DFT results

ZnGeP$_2$ (R3m, #160) was studied in r2SCAN+rVV10, where its shear modulus equals 43 GPa and its E equals 110 GPa.